First-principles data

HSE06 hybrid DFT run on β-BiFeO₃, (100) surface, thickness t = 11.1 Å (remark: not the ground state) finished: net magnetization = 1.0 Bohr magnetons per atom
PBEsol+U run on orthorhombic Cr1 La1 S3 [No. 62], (001) surface, thickness t = 19.4 Å finished: net magnetization = 0.6 Bohr magnetons per atom
GGA-PBEsol run on CaMnF6 [C2/m], (010) surface, 11.4 Å film finished: net magnetization = 0.4 Bohr magnetons per atom
PBEsol+U run on orthorhombic Mg2 Ni1 O4 Zn1 [No. 65] (remark: not the ground state) finished: net magnetization = 0.2 Bohr magnetons per atom